Simulation summary

With mBEEF, we obtain for the point defect V<sub>Al</sub><sup>×</sup> (next to 1 Cu and 3 Pt) in PtCuAl<sub>4</sub> (C2/m) (36-atom host supercell, chemical potentials taken from the elemental phases) (remark: doubtful: it includes the strain energy of another functional's geometry) a defect formation energy of 2.57 eV.